| formula | space group | system | method | V/N [Å³/atom] |
|---|---|---|---|---|
| TaSi | Pnma | -0.5% uniaxial strain along [001] | DFT (PBEsol) | 15.0 |
| InIrRhTi | I$\bar{4}$m2, no. 119 | - | optB88-vdW | 16.1 |
| ClCs$_{4}$I$_{4}$Tl | I4, no. 79 | uniaxially strained by -1.6% along [100] | PET-OMAD-S (machine-learned potential) | 50.0 |
| Mg2ZnHgS4 | P-42m | - | r2SCANh | 22.5 |
| AlCW$_{2}$ | P6$_{3}$/mmc, no. 194 | -2.25% (10$\bar{1}$0) biaxial strain | r2SCAN+D3(BJ) | 12.7 |
| Ca$_{3}$Se$_{2}$Te | P$\bar{3}$m1, no. 164 | - | hybrid DFT (HSE06) | 28.2 |
| CoGe$_{4}$Ni | R$\bar{3}$m, no. 166 | - | DFT (PBEsol) | 14.8 |
| As$_{2}$Mg$_{2}$Sr | P$\bar{3}$m1, no. 164 | - | DFT (r2SCAN) | 25.0 |